pristine Cu(111), reaction HfCl4 → HfCl3* + Cl* at a full inhibitor layer of 1,2-ethanedithiol (bound by ethanedithiol → C2H5S2* + ½ H2; 6.1 per nm²), less one molecule per cell,, simulation cell cross-section 1.48 nm² | optB88-vdW//r2SCAN+rVV10 (remark: not checked against measurements; a surface atom is drawn up, over an unknown barrier; an unconfirmed saddle; the reference layer relaxed to a lower form) | apparent barrier (transition state vs. separated reactants) 0.54 eV | activation energy from the adsorbed state 1.81 eV | shift of the transition-state energy by the inhibitor, inhibited less uninhibited surface, each at its best site 1.24 eV
pristine TiN(100), reaction MoCl5 → MoCl4* + Cl* at a full inhibitor layer of benzoic acid (bound by PhCOOH → C7H5O2* + ½ H2; 5.6 per nm²), less one molecule per cell,, simulation cell cross-section 1.78 nm² | r2SCAN+rVV10 (remark: not checked against measurements; the top may be a constrained point on the way into the layer) | apparent barrier (transition state vs. separated reactants) 1.04 eV | shift of the transition-state energy by the inhibitor, inhibited less uninhibited surface, each at its best site 6.67 eV
amorphous HfO2 surface bearing 6.7 OH groups per nm², reaction [C2H3O2]* + HfCp(OMe)3 → OMe* + [C2H3O2]Hf(C5H5)(OMe)2* (HfCp(OMe)3 = (cyclopentadienyl)trimethoxohafnium) at a full inhibitor layer of acetic acid (bound by AcOH + OH* → C2H3O2* + H2O; 6.7 per nm²), less one molecule per cell,, simulation cell cross-section 1.19 nm² | ωB97M-V//r2SCAN+rVV10 (remark: not checked against measurements; a higher saddle may lie on the way; an unconfirmed saddle; one patch of a glass that a learned potential made) | apparent barrier (transition state vs. separated reactants) 0.13 eV | activation energy from the adsorbed state 1.19 eV
amorphous Al2O3 with no terminating surface groups, reaction [C6H6N]* + HfCl4 → Cl* + [C6H6N]HfCl3 at a full inhibitor layer of aniline (bound by aniline → C6H6N* + H*; 2.7 per nm²), simulation cell cross-section 1.11 nm² | rev-vdW-DF2//r2SCAN+rVV10 (remark: not checked against measurements; from a constrained structure, not a true saddle; one patch of a glass that a learned potential made; the products lie above the transition state) | apparent barrier (transition state vs. separated reactants) -0.42 eV
amorphous MoO3 slab with a surface OH density of 4.1 per nm², modeling the native oxide on molybdenum, reaction Ru(EtCp)2 → C14H17Ru* + H* (by C-H scission; Ru(EtCp)2 = bis(ethylcyclopentadienyl)ruthenium) at a full inhibitor layer of ethanol (bound by EtOH + OH* → C2H5O* + H2O; 3.4 per nm²), less one molecule per cell,, simulation cell cross-section 1.46 nm² | HSE06-D3(BJ)//r2SCAN+rVV10 (remark: not checked against measurements; from a constrained structure, not a true saddle; its electronic state is in doubt; one patch of a glass that a learned potential made) | apparent barrier (transition state vs. separated reactants) 0.13 eV | shift of the transition-state energy by the inhibitor, inhibited less uninhibited surface, each at its best site 0.14 eV
low-cristobalite SiO2(101) carrying 4.9 single (non-geminal) silanols per nm², reaction O-[C3H9Si]* + MoCl5 → O-MoCl4* + [C3H9Si]Cl at a full inhibitor layer of (dimethylamino)trimethylsilane (bound by SiMe3(NMe2) + H* → SiC3H9* + C2H7N; 2.5 per nm²), simulation cell cross-section 1.63 nm² | rev-vdW-DF2//r2SCAN+rVV10 (remark: not checked against measurements; a higher saddle may lie on the way) | apparent barrier (transition state vs. separated reactants) 2.77 eV | activation energy from the adsorbed state 3.20 eV
pristine Ru(10-10), reaction Ru(EtCp)2 → C14H17Ru* + H* (by C-H scission; Ru(EtCp)2 = bis(ethylcyclopentadienyl)ruthenium), simulation cell cross-section 0.92 nm² | r2SCAN+rVV10 (remark: this method missed its lab check on barriers; crowded by its periodic images; its electronic state is in doubt; r2SCAN+rVV10's magnetism here may be an artefact) | apparent barrier (transition state vs. separated reactants) -3.50 eV
Mo(110), with half a layer of O in threefold hollows (2×1), reaction Hf(NMe2)4 → HfC6H18N3* + C2H6N* (Hf(NMe2)4 = tetrakis(dimethylamido)hafnium) at a full inhibitor layer of aniline (bound by aniline → C6H6N* + ½ H2; 3.9 per nm²), less one molecule per cell,, 1.82 nm² cell | rev-vdW-DF2//r2SCAN+rVV10 (remark: not checked against measurements; from a constrained structure, not a true saddle; the inhibitors move aside, over an unknown barrier; the top may be a constrained point on the way into the layer) | apparent barrier (transition state vs. separated reactants) 1.27 eV